First-principles data

| Crystal | Space group | Case | Method | Remark | Result |
|---|---|---|---|---|---|
| gas-phase dissociative electron attachment e⁻ + HfCp(OMe)2 → Hf(OMe)2 + Cp⁻ | - | - | B2GP-PLYP-D3(BJ)//ωB97X-D3(BJ) | not checked against measurements | thermodynamic threshold energy at 0 K 2.39 eV |
| a-InGaZnO (In:Ga:Zn = 2:3:1) | - | O atom (of a hydroxyl; neighbours Ga at 1.91 Å (which has 4 O), Ga at 1.98 Å (5 O), In at 2.50 Å (6 O); H at 0.983 Å; 0.98 Å from the defect) at interstitial H (charge +1; as a hydroxyl; nearest metals Ga at 2.4 Å, Ga at 2.5 Å, Ga at 2.8 Å, Ga at 2.8 Å and In at 3.2 Å) | r2SCAN ΔSCF | a learned potential made the glass; without the cell's charged background, about 0.2 eV higher per unit of positive charge | O 1s core-level binding energy shift relative to the O average in the defect-free film 2.07 eV |
| gaseous BCl2(OMe) | - | name: dichloro(methoxy)borane | PBE0-D3(BJ)//ωB97X-D3(BJ) | not checked against measurements; the ion is at best metastable | AEA -0.21 eV; vertical detachment energy (VDE) of the anion 1.66 eV |
| bare (111) facet of bixbyite-structured Y$_{2}$O$_{3}$ | - | reaction Y(hfac)3* + 3 H* (on O) → Y vacancy holding 3 H + Y(hfac)3(g) at a top Y atom (originally bonded to 5 O), lateral cell area of 1.94 nm² | RPBE//r2SCAN+rVV10 | not checked against measurements; a state may be metastable | desorption energy of the volatile etch product 1.14 eV |
| atomic F adsorbed on bare Si0.5Ge0.5(100), with buckled dimers (p(2×2)) | - | areal density of adsorbates: 0.82 nm⁻² | r2SCAN+rVV10 | one random arrangement of the alloy | surface preparation energy (distortion to the adsorption geometry) 0.62 eV; interaction energy (E$_{int}$) of the distorted fragments, adsorbate and surface -6.11 eV; E$_{c}$^nl contribution to E$_{ads}$ -0.04 eV; zero-point energy change upon adsorption (ΔZPE) 0.06 eV; maximum harmonic frequency of the adsorbate 838 cm-1 |
| amorphous oxide of In and Zn in the atomic ratio 2:1 | - | Zn atom (neighbours O at 1.99, 2.02 and 2.04 Å; H at 1.62 Å; nearest metal In at 2.90 Å; 1.62 Å from the defect) at an O vacancy holding one H (charge +1; as H on metal; the missing O was bonded to 3 In and 1 Zn; nearest metals Zn at 1.8 Å, In at 2.1 Å, In at 2.3 Å, In at 2.6 Å and In at 3.4 Å) | DFT (r2SCAN) | such values missed their lab check; a learned potential made the glass; the sign means little, as η is near 1 | QCC C_Q for Zn-67 -20.5 MHz; electric field gradient asymmetry parameter 0.94 |
| diamond cubic Si | #227 | substitutional B dopant paired with a Fe interstitial, charge 0, spin 3/2, about C3v symmetry, nucleus: Si with 4 Si at 2.35 to 2.36 Å, 4.54 Å from the atom with the most spin, mean of 3 alike | hybrid DFT (HSE06) | - | Voronoi atomic spin population ρ 0.004 electrons; l = 0 projected spin population in the atom's PAW sphere 0.001 electrons; net p-electron spin within the atom's projector augmented-wave sphere 0.002 electrons |
| amorphous InGaZnO$_{4}$ | - | In atom (neighbours O at 2.02, 2.05, 2.12 and 2.22 Å; nearest metal Zn at 3.28 Å; 3.05 Å from the defect) at an O vacancy (charge +2; the missing O was bonded to 3 In and 1 Ga; nearest metals In at 2.1 Å, Ga at 2.3 Å, In at 2.5 Å, In at 3.0 Å and Ga at 3.3 Å) | DFT (r2SCAN) | such values missed their lab check, which had only other elements; a learned potential made the glass; includes a lasting rearrangement of the glass | ¹¹⁵In quadrupolar coupling constant C_Q -242 MHz; electric field gradient asymmetry parameter 0.52 |
| Al | #225 | under uniaxial strain perpendicular to (111), in-plane lattice parameters fixed | RPBE | - | true stress σ at a tensile strain of 1.2% 1.35 GPa; true stress σ at a tensile strain of 3% 3.10 GPa; true stress σ at a tensile strain of 6% 5.44 GPa; true stress σ at a tensile strain of 9% 7.17 GPa; true stress σ at a tensile strain of 12% 8.43 GPa; true stress σ at a tensile strain of 15% 9.33 GPa |
| Hf(N(CH3)2)Cp adsorbed on Si-terminated HfSi(210) (axes b < c < a) | - | - | RPBE//rev-vdW-DF2 | the same calculation in rev-vdW-DF2 missed its lab check | formation energy ΔE$_{f}$ with respect to solid hafnium and gaseous CH$_{4}$, NH$_{3}$ and H$_{2}$ 6.92 eV |
| monoclinic ZrO$_{2}$ | #14 | substitutional Ge on the Zr site paired with the O self-interstitial, charge +2, on the O site with 3 Zr at 2.05 to 2.16 Å, atom: O with 1 O at 1.49 Å and 3 Zr at 2.31 to 2.74 Å, part of the defect | PBEsol ΔSCF on r2SCAN geometries | such values missed their lab check | O 1s XPS chemical shift vs. the mean of all oxygen sites in the defect-free crystal 2.23 eV |
| a-InGaZnO (In:Ga:Zn = 4:1:1) | - | In atom (bonded to 6 O; 3.32 Å from the defect) at an O vacancy holding one H (charge -1; as H on metal; the missing O was bonded to 3 In and 1 Ga; nearest metals In at 1.6 Å, In at 1.7 Å, In at 2.5 Å, In at 3.3 Å and In at 3.4 Å) | LAK on r2SCAN geometries | such values missed their lab check, which had only other elements; a learned potential made the glass; it may ionize in a larger cell; metals trap two of the electrons, and in HSE06 such forms are almost never as stable as charge +1 | ¹¹⁵In quadrupolar coupling constant C_Q 273 MHz |
| gaseous C(OH)2 | - | name: dihydroxocarbon | ωB97M-V//ωB97X-D3(BJ) | not checked against measurements | first vertical ionization energy 9.86 eV; IE_ad 9.04 eV; AEA (anion consists of loosely bound fragments) 1.41 eV; vertical detachment energy of the anion (weakly bound fragments) 1.27 eV |
| dissociation of adsorbed CHCO into adsorbed CHC and O on Ru(0001) | - | - | harmonic transition-state theory on optB88-vdW//rev-vdW-DF2 | the same calculation in rev-vdW-DF2 missed its lab check on barriers | log10 of the rate constant of the forward reaction in s⁻¹ at 200 °C -0.5; log10 of the rate constant of the forward reaction in s⁻¹ at 300 °C 1.8; log10 of the rate constant of the forward reaction in s⁻¹ at 400 °C 3.4; log10 of the backward rate constant in site⁻¹ s⁻¹ at 300 °C and unit coverages -5.3 |
| gaseous RhCp(OH2) | - | name: aqua(cyclopentadienyl)rhodium | ωB97M-V without VV10//ωB97X-D3(BJ) | not checked against measurements | α$_{iso}$ (static, electronic) 14.5 Å³ |
| ZB GaAs | - | substitutional Ta on the Ga site | hybrid DFT (HSE06) | a charge may not be stable | maximum stable charge state 2 e |
| ferroelectric orthorhombic HfO$_{2}$ | - | substitutional W on the Hf site | hybrid DFT (HSE06) | - | emission FWHM at 300 K for electron capture in charge state +2 0.69 eV |
| cation-codoped polar orthorhombic HfO$_{2}$ containing Lu (3.12% of cation sites) and Ta (3.12% of cation sites) | - | at zero stress, single quasirandom Hf$_{30}$LuTaO$_{64}$ supercell without domain walls, tensor axes: 1 long axis, 3 along P (P = 0 in fluorite) | DFT (LDA) | not checked against measurements | piezoelectric tensor component d$_{33}$ -2.5 pm/V; piezoelectric tensor component d$_{31}$ -1.6 pm/V; piezoelectric tensor component d$_{32}$ -1.8 pm/V; piezoelectric tensor component d$_{15}$ -1.6 pm/V; piezoelectric tensor component d$_{24}$ 7.5 pm/V; d33,f piezo coefficient of a clamped thin film (c-axis direction) -3.66 pm/V |
| Ta on Mo's site in free-standing monolayer 2H-MoTe2 | - | - | rev-vdW-DF2 | a lower bound, as the guest's own compounds aren't counted; not checked against measurements | neutral dopant formation energy in Mo-rich conditions with bcc Ta as the dopant reference -0.07 eV; neutral dopant formation energy in Te-rich conditions with bcc Ta as the dopant reference -0.60 eV |
| bond-breaking step that turns adsorbed CH$_{3}$C(N)NCH(CH$_{2}$)CH$_{2}$ into adsorbed CH$_{3}$C(N)NCH(CH)CH$_{2}$ plus hydrogen adatom on Al/Co-terminated CoAl(110) | - | - | harmonic transition-state theory on optB88-vdW//rev-vdW-DF2 | the same calculation in rev-vdW-DF2 missed its lab check on barriers | log10 of the rate constant of the forward reaction in s⁻¹ at 200 °C 8.7; log10 of the rate constant of the forward reaction in s⁻¹ at 300 °C 9.5; log10 of the rate constant of the forward reaction in s⁻¹ at 400 °C 10.1; log10 of the backward rate constant in site⁻¹ s⁻¹ at 300 °C and unit coverages 7.5 |
| acetic acid-assisted cleavage of the Si-Si bond in the Si model cluster SiH(SiH$_{3}$)$_{2}$-SiH$_{3}$ by HF in water | - | 1 M pre-complexed etchant, +3 explicit H2O, associative route | LC-ωPBE-D3(BJ)/SMD//B3LYP-D4 | this method missed its lab check | free energy of the pre-reaction complex with respect to the isolated reactants at 25 °C 30.6 kJ/mol; Gibbs free energy of the first transition state (Si-F bond formation and 3 H transfers) relative to the separated reactants at 25 °C 99.6 kJ/mol; relative Gibbs energy of the intermediate adduct (25 °C, separated reactants taken as zero) 91.0 kJ/mol; Gibbs free energy of TS2 (Si–Si cleavage and H transfer) relative to the separated reactants at 25 °C 137.6 kJ/mol; product-complex free energy at 25 °C, referenced to the free reactants -28.8 kJ/mol |
| amorphous In-Ga-Zn oxide (In:Ga:Zn = 2:1:1) | - | O atom (bonded to 1 In, 1 Ga and 2 Zn; 3.15 Å from the defect) at an O vacancy holding one H (charge -1; as H on metal; the missing O was bonded to 1 In, 1 Ga and 1 Zn; nearest metals Zn at 1.9 Å, In at 2.2 Å, Ga at 2.4 Å, Ga at 3.0 Å and Ga at 3.4 Å) | DFT (r2SCAN) | such values missed their lab check; a learned potential made the glass; metals trap two of the electrons, and in HSE06 such forms are almost never as stable as charge +1; includes a lasting rearrangement of the glass | C_Q (e²qQ/h) of ¹⁷O -2.56 MHz; electric field gradient asymmetry parameter 0.70 |
| reaction Mo(CH2CHCH2)Cp(CO)2* → Mo(CH2CHCH2)(CO)2* + (Cp)* on Mo(110) precovered with 1.7 (Cp) per nm² | - | simulation cell of 1.75 nm² in the surface plane | r2SCAN+rVV10//rev-vdW-DF2 | the same calculation in rev-vdW-DF2 missed its lab check on clean surfaces' barriers; a lower path may have been missed; only an estimate, as no saddle converged; DFT didn't follow the whole path | transition-state level on the energy profile, with the gas-phase reactant as zero -2.90 eV |
| CH$_{3}$CO on Ni(111) | - | - | rev-vdW-DF2 | - | shortest C-Ni distance (adsorbate C, surface Ni) 1.97 Å; shortest O-Ni distance (adsorbate O, surface Ni) 1.93 Å; length of the C–H bond in the adsorbed state 1.10 Å; internal C-C bond length of the adsorbate 1.51 Å; length of the C–O bond in the adsorbed state 1.29 Å |